Calculated properties

K₃LaY₂Te₆ [C2/m, monoclinic] by r2SCAN+rVV10 -> mean Bader atomic volume of potassium 22.4 Å³, mean Bader atomic volume of lanthanum 23.5 Å³, mean Bader atomic volume of yttrium 16.7 Å³, mean Bader atomic volume of tellurium 51.5 Å³